First-principles data

The reaction NH2* + H2O2 → OOH* + NH3 (surface group's replacement) on GaN(10-10), with one NH2 on each top Ga and one H on each top N (0.99 nm² cell) was studied in r²SCAN+rVV10, where its length of the new Ga-O bond in the product equals 1.88 Å and its length of the new H-N bond in the product equals 1.02 Å.